First-principles data

## monoclinic zirconium oxide, Nb_{Zr}-F_{i}, charge -1, spin 1/2, about C1 symmetry, nucleus: Nb with 7 O at 1.97 to 2.39 Å, part of the defect and with the most spin
HSE06 results
remark: transition-metal guests' couplings missed their lab check; much of the isotropic part may be the PAW potential's error; the PAW potential put a test molecule's isotropic part far off; the orbital term is left out, and may be large
isotropic ⁹³Nb hyperfine coupling a: -198 MHz

## monoclinic hafnium dioxide, Ba_{Hf}-Nb_{Hf}, charge -2, spin 1/2, about C1 symmetry, nucleus: Nb with 7 O at 1.92 to 2.38 Å, part of the defect and with the most spin
PBEsol on HSE06 geometries results
remark: transition-metal guests' couplings missed their lab check; much of the isotropic part may be the PAW potential's error; the PAW potential put a test molecule's isotropic part far off; the orbital term is left out, and may be large
isotropic ⁹³Nb hyperfine coupling a: -147 MHz